Relaxed structures from a DFT study of Ga on Ta's site at the 1/2⟨111⟩ 71° mixed dislocation in Ta (Im-3m)

They can include metastable forms and reference structures, such as a clean host or a free molecule. Learned potentials proposed many of the starting structures, and made any amorphous part.

The defect in the dipole's cell (GaTa413), relaxed in PBEsol with the first 231 atoms held:
414
Lattice="30.8487 0 -0.4737 1.2608 27.9065 0.4453 0 0 8.5265" pbc="T T T"
Ta 14.874 15.332 0.028
Ta 7.152 10.682 0.148
Ta 10.999 13.112 0.087
Ta 7.092 15.407 0.147
Ta 19.155 22.257 0.098
Ta 10.897 8.396 0.165
Ta 3.28 12.8 0.208
Ta 23.549 24.294 0.231
Ta 4.018 3.467 0.433
Ta 8.194 5.916 0.442
Ta 27.9 21.998 0.473
Ta 8.321 1.388 0.553
Ta 12.544 3.618 0.685
Ta 25.194 19.517 0.75
Ta 13.573 13.009 0.996
Ta 13.613 17.757 0.997
Ta 17.624 19.985 0.979
Ta 9.647 20.142 1.04
Ta 5.534 22.376 1.026
Ta 13.698 22.417 1.038
Ta 1.227 24.447 0.955
Ta 9.606 24.735 1.019
Ta 5.402 26.893 0.951
Ta 6.077 8.172 1.098
Ta 9.707 10.812 1.052
Ta 5.829 12.969 1.112
Ta 9.69 15.467 1.05
Ta 5.74 17.719 1.105
Ta 21.946 22.139 1.067
Ta 17.883 24.565 1.094
Ta 13.751 26.983 1.077
Ta 1.963 15.114 1.179
Ta 1.703 19.909 1.154
Ta 26.382 24.253 1.28
Ta 2.677 1.157 1.415
Ta 6.875 3.611 1.431
Ta 30.835 22.162 1.491
Ta 11.108 1.388 1.567
Ta 11.217 5.923 1.664
Ta 31.465 17.425 1.678
Ta 27.564 19.526 1.82
Ta 8.526 8.387 1.937
Ta 16.213 17.662 1.913
Ta 20.225 19.872 1.871
Ta 4.061 24.584 1.924
Ta 8.203 26.988 1.936
Ta 12.26 10.707 1.957
Ta 8.401 13.1 2.016
Ta 12.291 15.434 1.957
Ta 8.356 17.796 2.011
Ta 4.319 20.026 2.043
Ta 12.322 20.127 1.968
Ta 16.417 22.349 1.992
Ta 8.263 22.433 1.974
Ta 12.353 24.729 1.994
Ta 4.626 10.489 2.079
Ta 4.515 15.278 2.082
Ta 24.877 21.99 2.094
Ta 20.705 24.43 2.068
Ta 16.543 26.885 2.065
Ta 5.258 5.752 2.266
Ta 29.218 24.302 2.327
Ta 5.515 1.293 2.397
Ta 9.711 3.66 2.478
Ta 13.907 1.295 2.568
Ta 22.75 19.713 2.738
Ta 30.013 19.743 2.659
Ta 2.568 26.757 2.815
Ta 10.998 13.112 2.929
Ta 14.874 15.332 2.871
Ta 10.988 17.809 2.925
Ta 14.983 20.069 2.899
Ta 2.786 22.284 2.927
Ta 19.155 22.257 2.94
Ta 10.982 22.448 2.926
Ta 6.848 24.683 2.892
Ta 10.978 27.022 2.926
Ta 10.897 8.396 3.007
Ta 7.152 10.682 2.99
Ta 7.092 15.407 2.989
Ta 3.157 17.596 3.046
Ta 6.974 20.103 2.959
Ta 15.106 24.668 2.965
Ta 3.28 12.8 3.051
Ta 23.549 24.294 3.073
Ta 4.018 3.467 3.275
Ta 8.194 5.916 3.284
Ta 27.9 21.998 3.315
Ta 8.321 1.388 3.396
Ta 12.544 3.618 3.527
Ta 25.193 19.517 3.592
Ta 13.573 13.009 3.838
Ta 13.613 17.757 3.839
Ta 17.624 19.985 3.821
Ta 1.227 24.447 3.798
Ta 5.402 26.893 3.793
Ta 6.078 8.172 3.94
Ta 9.707 10.812 3.894
Ta 9.69 15.466 3.893
Ta 5.74 17.719 3.947
Ta 9.647 20.142 3.882
Ta 21.946 22.139 3.909
Ta 5.534 22.376 3.869
Ta 13.698 22.417 3.88
Ta 17.883 24.565 3.937
Ta 9.606 24.735 3.861
Ta 13.751 26.983 3.919
Ta 5.829 12.969 3.954
Ta 1.963 15.114 4.021
Ta 1.703 19.909 3.996
Ta 26.382 24.253 4.122
Ta 2.677 1.157 4.257
Ta 6.875 3.611 4.273
Ta 30.835 22.162 4.333
Ta 11.108 1.388 4.409
Ta 11.216 5.923 4.506
Ta 31.465 17.425 4.52
Ta 27.564 19.526 4.662
Ta 20.225 19.872 4.714
Ta 8.527 8.387 4.779
Ta 12.26 10.707 4.799
Ta 12.291 15.434 4.799
Ta 16.213 17.662 4.755
Ta 12.322 20.127 4.81
Ta 16.417 22.349 4.834
Ta 8.263 22.433 4.816
Ta 4.061 24.584 4.767
Ta 12.353 24.729 4.836
Ta 8.203 26.988 4.778
Ta 4.626 10.489 4.921
Ta 8.401 13.1 4.858
Ta 4.515 15.278 4.924
Ta 8.356 17.796 4.853
Ta 4.319 20.026 4.885
Ta 24.877 21.99 4.937
Ta 20.705 24.43 4.911
Ta 16.543 26.885 4.907
Ta 5.258 5.752 5.108
Ta 5.515 1.293 5.239
Ta 29.218 24.302 5.169
Ta 9.711 3.66 5.32
Ta 13.907 1.295 5.41
Ta 30.013 19.743 5.501
Ta 22.75 19.713 5.581
Ta 14.874 15.332 5.713
Ta 14.984 20.069 5.741
Ta 6.848 24.683 5.734
Ta 2.568 26.757 5.657
Ta 10.897 8.396 5.849
Ta 7.152 10.682 5.833
Ta 10.999 13.113 5.771
Ta 7.092 15.407 5.831
Ta 10.988 17.809 5.767
Ta 6.974 20.103 5.801
Ta 2.786 22.284 5.769
Ta 19.155 22.257 5.782
Ta 10.982 22.448 5.768
Ta 15.106 24.668 5.807
Ta 10.978 27.022 5.768
Ta 3.28 12.8 5.893
Ta 3.157 17.596 5.889
Ta 23.549 24.295 5.915
Ta 4.018 3.467 6.117
Ta 8.194 5.916 6.127
Ta 8.321 1.388 6.238
Ta 27.899 21.998 6.158
Ta 12.544 3.618 6.369
Ta 25.194 19.517 6.434
Ta 1.227 24.447 6.64
Ta 5.402 26.893 6.635
Ta 9.707 10.812 6.736
Ta 13.573 13.009 6.68
Ta 9.69 15.467 6.735
Ta 13.613 17.757 6.681
Ta 17.624 19.985 6.663
Ta 9.647 20.142 6.724
Ta 5.534 22.376 6.711
Ta 13.698 22.417 6.722
Ta 9.606 24.735 6.703
Ta 6.077 8.172 6.782
Ta 5.829 12.969 6.796
Ta 5.74 17.719 6.789
Ta 1.703 19.909 6.838
Ta 21.946 22.139 6.751
Ta 17.883 24.565 6.779
Ta 13.751 26.983 6.761
Ta 1.963 15.114 6.864
Ta 26.382 24.253 6.964
Ta 2.677 1.157 7.099
Ta 6.875 3.611 7.115
Ta 30.835 22.162 7.175
Ta 11.108 1.388 7.251
Ta 11.217 5.923 7.347
Ta 31.465 17.425 7.362
Ta 27.564 19.526 7.504
Ta 8.527 8.387 7.621
Ta 12.26 10.707 7.641
Ta 12.291 15.434 7.642
Ta 16.213 17.662 7.598
Ta 20.225 19.872 7.555
Ta 4.061 24.584 7.609
Ta 8.203 26.988 7.62
Ta 8.401 13.1 7.7
Ta 8.356 17.796 7.695
Ta 4.319 20.026 7.727
Ta 12.322 20.127 7.653
Ta 16.417 22.349 7.676
Ta 8.263 22.433 7.659
Ta 12.353 24.729 7.678
Ta 16.543 26.885 7.75
Ta 4.626 10.49 7.763
Ta 4.515 15.278 7.767
Ta 24.877 21.99 7.778
Ta 20.705 24.43 7.752
Ta 5.258 5.752 7.95
Ta 29.218 24.303 8.01
Ta 5.515 1.293 8.081
Ta 9.712 3.66 8.162
Ta 13.907 1.295 8.252
Ta 30.014 19.743 8.343
Ta 22.751 19.713 8.422
Ta 2.568 26.757 8.5
Ta 10.988 17.809 8.61
Ta 6.974 20.103 8.643
Ta 14.983 20.069 8.584
Ta 2.786 22.284 8.612
Ta 10.982 22.448 8.611
Ta 6.848 24.683 8.577
Ta 15.106 24.668 8.65
Ta 10.978 27.022 8.611
Ta 3.157 17.596 8.731
Ta 22.347 0.932 -0.163
Ta 18.213 3.352 -0.18
Ta 30.348 10.195 -0.194
Ta 30.263 14.942 -0.199
Ta 26.488 3.174 -0.099
Ta 22.403 5.506 -0.117
Ta 30.551 5.537 -0.115
Ta 26.434 7.773 -0.123
Ta 18.466 7.93 -0.057
Ta 22.485 10.146 -0.076
Ta 26.402 12.451 -0.134
Ta 22.521 14.899 -0.084
Ta 30.691 1.021 -0.037
Ta 14.782 10.531 0.032
Ta 18.662 12.706 -0.025
Ta 3.54 8.005 0.232
Ta 19.362 26.75 0.203
Ta 27.772 26.525 0.361
Ta 16.731 1.162 0.71
Ta 25.11 0.896 0.831
Ta 20.986 3.24 0.786
Ta 25.105 5.474 0.824
Ta 16.947 5.656 0.82
Ta 29.122 7.81 0.791
Ta 25.1 10.093 0.823
Ta 28.997 12.499 0.766
Ta 25.091 14.796 0.829
Ta 28.941 17.23 0.766
Ta 29.241 3.236 0.865
Ta 21.123 7.846 0.855
Ta 17.317 10.374 0.938
Ta 21.218 12.584 0.883
Ta 17.432 15.197 0.941
Ta 21.31 17.379 0.882
Ta 13.341 8.198 1.02
Ta 2.087 10.318 1.183
Ta 22.186 26.617 1.19
Ta 2.458 5.63 1.302
Ta 30.579 26.62 1.361
Ta 19.552 1.029 1.692
Ta 15.392 3.483 1.689
Ta 27.725 10.114 1.747
Ta 27.689 14.808 1.74
Ta 27.888 0.928 1.82
Ta 23.743 3.196 1.768
Ta 27.816 5.484 1.786
Ta 19.687 5.575 1.771
Ta 23.771 7.786 1.796
Ta 19.892 10.243 1.85
Ta 23.805 12.465 1.803
Ta 23.832 17.202 1.798
Ta 15.87 8.04 1.885
Ta 16.12 12.859 1.908
Ta 19.973 15.051 1.85
Ta 0.726 12.634 2.146
Ta 0.924 7.888 2.186
Ta 24.985 26.525 2.19
Ta 1.181 3.33 2.305
Ta 30.35 10.192 2.649
Ta 30.263 14.944 2.644
Ta 22.344 0.933 2.679
Ta 26.491 3.173 2.736
Ta 18.216 3.351 2.662
Ta 22.399 5.496 2.719
Ta 30.554 5.54 2.728
Ta 14.149 5.773 2.692
Ta 26.449 7.776 2.714
Ta 26.405 12.453 2.701
Ta 26.386 17.1 2.705
Ta 30.691 1.02 2.806
Ta 18.464 7.931 2.778
Ta 22.48 10.154 2.76
Ta 18.663 12.71 2.818
Ta 22.519 14.898 2.76
Ta 18.781 17.537 2.821
Ta 14.781 10.531 2.875
Ta 19.364 26.753 3.047
Ta 3.538 8.005 3.076
Ta 27.773 26.525 3.204
Ta 16.732 1.163 3.553
Ta 20.998 3.258 3.639
Ta 29.105 7.811 3.644
Ta 29 12.503 3.609
Ta 28.94 17.231 3.607
Ta 25.113 0.893 3.673
Ta 29.242 3.234 3.707
Ta 25.116 5.46 3.664
Ta 16.945 5.656 3.663
Ta 21.102 7.846 3.695
Ta 25.11 10.109 3.663
Ta 21.224 12.571 3.732
Ta 25.092 14.797 3.67
Ta 21.311 17.379 3.725
Ta 17.313 10.374 3.781
Ta 17.433 15.198 3.783
Ta 13.341 8.198 3.86
Ta 2.085 10.319 4.024
Ta 22.187 26.618 4.032
Ta 2.457 5.629 4.144
Ta 30.578 26.621 4.202
Ta 19.554 1.031 4.529
Ta 15.391 3.483 4.531
Ta 23.74 3.193 4.605
Ta 27.823 5.485 4.624
Ta 19.686 5.57 4.608
Ga 23.776 7.792 4.642
Ta 27.73 10.115 4.585
Ta 23.801 12.473 4.64
Ta 27.689 14.809 4.585
Ta 23.832 17.203 4.641
Ta 27.887 0.93 4.667
Ta 15.871 8.04 4.733
Ta 19.886 10.249 4.686
Ta 16.118 12.861 4.75
Ta 19.976 15.046 4.689
Ta 0.921 7.888 5.025
Ta 0.728 12.636 4.989
Ta 24.985 26.526 5.032
Ta 1.182 3.33 5.147
Ta 22.346 0.93 5.521
Ta 18.214 3.352 5.504
Ta 14.15 5.774 5.533
Ta 30.351 10.195 5.491
Ta 26.394 12.435 5.541
Ta 30.263 14.943 5.486
Ta 26.385 17.1 5.547
Ta 30.69 1.022 5.647
Ta 26.477 3.192 5.575
Ta 22.389 5.487 5.57
Ta 30.554 5.537 5.569
Ta 26.461 7.772 5.562
Ta 18.485 7.93 5.616
Ta 22.476 10.162 5.607
Ta 22.521 14.9 5.601
Ta 14.783 10.533 5.717
Ta 18.66 12.71 5.658
Ta 18.781 17.538 5.663
Ta 3.541 8.004 5.918
Ta 19.362 26.751 5.889
Ta 27.772 26.526 6.045
Ta 16.732 1.161 6.395
Ta 28.995 12.504 6.449
Ta 28.94 17.229 6.45
Ta 25.114 0.896 6.514
Ta 20.984 3.239 6.478
Ta 29.24 3.234 6.549
Ta 25.107 5.469 6.512
Ta 16.945 5.659 6.503
Ta 21.112 7.848 6.542
Ta 29.126 7.812 6.482
Ta 25.104 10.099 6.511
Ta 25.093 14.795 6.511
Ta 17.315 10.371 6.622
Ta 21.215 12.589 6.573
Ta 17.432 15.199 6.624
Ta 21.31 17.378 6.566
Ta 13.343 8.199 6.702
Ta 2.087 10.317 6.867
Ta 22.185 26.618 6.874
Ta 2.458 5.63 6.986
Ta 30.577 26.624 7.044
Ta 19.553 1.03 7.377
Ta 23.737 3.197 7.441
Ta 15.392 3.483 7.374
Ta 19.691 5.569 7.446
Ta 27.724 10.111 7.422
Ta 27.69 14.813 7.423
Ta 27.889 0.927 7.505
Ta 27.817 5.49 7.461
Ta 23.772 7.786 7.475
Ta 19.891 10.247 7.524
Ta 23.799 12.465 7.478
Ta 19.975 15.045 7.535
Ta 23.832 17.202 7.484
Ta 15.869 8.041 7.57
Ta 16.12 12.86 7.593
Ta 0.726 12.633 7.831
Ta 0.921 7.887 7.871
Ta 24.985 26.525 7.874
Ta 1.181 3.331 7.99
Ta 14.149 5.773 8.376
Ta 26.386 17.1 8.389
Ta 18.78 17.538 8.505

The defect in the perfect supercell (GaTa215), relaxed in PBEsol with the first 36 atoms held:
216
Lattice="21.4369 0 -0.9474 12.0583 20.8855 0 0 0 8.5265" pbc="T T T"
Ta 8.039 9.283 0
Ta 12.058 11.603 0
Ta 24.117 13.924 0
Ta 20.097 16.244 0
Ta 10.719 9.283 0.947
Ta 6.699 11.603 0.947
Ta 18.757 13.924 0.947
Ta 22.777 16.244 0.947
Ta 9.379 6.962 1.895
Ta 9.379 11.603 1.895
Ta 21.437 13.924 1.895
Ta 21.437 18.565 1.895
Ta 8.039 9.283 2.842
Ta 12.058 11.603 2.842
Ta 24.117 13.924 2.842
Ta 20.097 16.244 2.842
Ta 10.719 9.283 3.79
Ta 6.699 11.603 3.79
Ta 18.757 13.924 3.79
Ta 22.777 16.244 3.79
Ta 9.379 6.962 4.737
Ta 9.379 11.603 4.737
Ta 21.437 13.924 4.737
Ta 21.437 18.565 4.737
Ta 8.039 9.283 5.684
Ta 12.058 11.603 5.684
Ta 24.117 13.924 5.684
Ta 20.097 16.244 5.684
Ta 10.719 9.283 6.632
Ta 6.699 11.603 6.632
Ta 18.757 13.924 6.632
Ta 22.777 16.244 6.632
Ta 9.379 6.962 7.579
Ta 9.379 11.603 7.579
Ta 21.437 13.924 7.579
Ta 21.437 18.565 7.579
Ta 8.039 0.001 -0.001
Ta 16.082 0.005 0
Ta 4.005 2.319 0.002
Ta 12.064 2.321 0.005
Ga 20.097 2.319 0
Ta 8.038 4.641 -0.001
Ta 16.081 4.639 -0.001
Ta 4.019 6.958 0
Ta 12.058 6.962 0
Ta 20.098 6.953 -0.001
Ta 16.081 9.28 -0.004
Ta 24.115 9.279 0.003
Ta 20.098 11.6 -0.001
Ta 8.039 13.925 0
Ta 16.078 13.923 -0.001
Ta 12.056 16.247 0.001
Ta 28.137 16.248 -0.004
Ta 16.077 18.568 0
Ta 24.118 18.566 0
Ta 32.156 18.574 0
Ta 2.676 0.002 0.947
Ta 10.719 0.001 0.948
Ta 6.693 2.32 0.942
Ta 14.752 2.322 0.945
Ta 2.675 4.637 0.947
Ta 10.719 4.641 0.948
Ta 22.77 6.948 0.943
Ta 6.698 6.961 0.947
Ta 14.739 6.959 0.948
Ta 18.759 9.279 0.946
Ta 14.738 11.604 0.948
Ta 22.776 11.602 0.947
Ta 10.717 13.927 0.948
Ta 26.795 13.923 0.949
Ta 18.758 18.565 0.947
Ta 26.797 18.569 0.947
Ta 18.75 4.647 0.954
Ta 14.735 16.247 0.951
Ta 30.803 20.875 0.961
Ta 5.358 -0.002 1.893
Ta 13.402 0.002 1.896
Ta 21.432 -0.001 1.894
Ta 1.352 2.316 1.899
Ta 9.379 2.321 1.895
Ta 17.418 2.32 1.899
Ta 5.356 4.641 1.893
Ta 13.401 4.641 1.895
Ta 21.435 4.637 1.887
Ta 17.416 6.967 1.896
Ta 25.452 6.959 1.894
Ta 5.359 9.281 1.895
Ta 13.398 9.284 1.893
Ta 21.437 9.277 1.893
Ta 17.416 11.603 1.893
Ta 25.456 11.602 1.895
Ta 13.396 13.925 1.895
Ta 9.379 16.248 1.896
Ta 17.417 16.245 1.896
Ta 25.457 16.243 1.893
Ta 13.391 18.577 1.89
Ta 29.472 18.56 1.899
Ta 8.04 0 2.841
Ta 16.089 0.004 2.838
Ta 4.026 2.32 2.841
Ta 12.058 2.322 2.842
Ta 20.097 2.321 2.841
Ta 8.039 4.641 2.842
Ta 16.089 4.637 2.838
Ta 24.106 4.633 2.837
Ta 20.096 6.949 2.837
Ta 12.06 6.963 2.843
Ta 16.08 9.278 2.841
Ta 24.117 9.282 2.843
Ta 20.097 11.601 2.842
Ta 8.038 13.924 2.841
Ta 16.076 13.926 2.842
Ta 28.138 16.249 2.842
Ta 12.057 16.25 2.842
Ta 16.074 18.567 2.84
Ta 24.118 18.565 2.842
Ta 32.151 18.579 2.84
Ta 2.668 0.007 3.784
Ta 10.719 0 3.789
Ta 18.76 0.01 3.798
Ta 6.695 2.32 3.79
Ta 14.734 2.32 3.798
Ta 22.766 2.318 3.792
Ta 10.718 4.641 3.789
Ta 18.764 4.632 3.795
Ta 6.697 6.961 3.791
Ta 14.739 6.957 3.789
Ta 22.78 6.967 3.794
Ta 18.761 9.278 3.787
Ta 14.737 11.606 3.79
Ta 22.776 11.603 3.789
Ta 10.718 13.927 3.789
Ta 26.797 13.925 3.788
Ta 14.738 16.246 3.79
Ta 18.756 18.565 3.79
Ta 26.797 18.57 3.79
Ta 5.354 -0.001 4.736
Ta 13.405 0.001 4.739
Ta 21.431 0.009 4.73
Ta 9.379 2.321 4.737
Ta 17.429 2.323 4.733
Ta 5.353 4.641 4.735
Ta 13.404 4.642 4.738
Ta 21.434 4.631 4.728
Ta 17.417 6.966 4.729
Ta 5.359 9.282 4.737
Ta 13.398 9.283 4.737
Ta 21.436 9.278 4.736
Ta 17.419 11.601 4.736
Ta 25.456 11.602 4.738
Ta 13.397 13.926 4.737
Ta 9.38 16.249 4.738
Ta 17.418 16.244 4.736
Ta 25.457 16.245 4.737
Ta 13.399 18.561 4.744
Ta 29.473 18.56 4.732
Ta 8.04 0 5.685
Ta 16.089 0.009 5.689
Ta 4.024 2.322 5.676
Ta 12.062 2.321 5.684
Ta 20.098 2.32 5.684
Ta 8.039 4.641 5.684
Ta 16.089 4.634 5.689
Ta 24.105 4.638 5.688
Ta 20.102 6.948 5.686
Ta 4.018 6.957 5.684
Ta 12.06 6.962 5.684
Ta 16.078 9.281 5.684
Ta 24.115 9.278 5.684
Ta 20.098 11.6 5.684
Ta 8.039 13.924 5.684
Ta 16.078 13.921 5.684
Ta 12.055 16.249 5.687
Ta 28.136 16.245 5.684
Ta 16.077 18.57 5.684
Ta 24.118 18.566 5.683
Ta 32.157 18.578 5.689
Ta 2.668 0.004 6.635
Ta 10.718 0.001 6.632
Ta 18.76 0.004 6.638
Ta 6.699 2.32 6.632
Ta 14.732 2.322 6.632
Ta 10.717 4.642 6.632
Ta 18.762 4.642 6.632
Ta 6.698 6.962 6.632
Ta 14.742 6.959 6.633
Ta 22.78 6.967 6.628
Ta 18.759 9.277 6.631
Ta 14.739 11.6 6.632
Ta 22.778 11.603 6.633
Ta 10.719 13.926 6.632
Ta 26.797 13.926 6.632
Ta 14.736 16.249 6.632
Ta 30.816 16.25 6.634
Ta 18.756 18.564 6.631
Ta 26.801 18.568 6.632
Ta 5.357 0.001 7.578
Ta 13.401 0 7.58
Ta 1.34 2.321 7.573
Ta 9.379 2.321 7.579
Ta 17.406 2.325 7.573
Ta 5.356 4.639 7.578
Ta 13.4 4.643 7.581
Ta 21.449 4.65 7.565
Ta 17.425 6.949 7.584
Ta 5.359 9.284 7.58
Ta 13.399 9.282 7.578
Ta 21.437 9.279 7.578
Ta 17.419 11.602 7.578
Ta 25.457 11.604 7.578
Ta 13.4 13.924 7.581
Ta 17.417 16.243 7.58
Ta 25.457 16.246 7.579
Ta 13.4 18.56 7.577
Ta 29.483 18.579 7.583
Ta 12.067 20.879 8.518
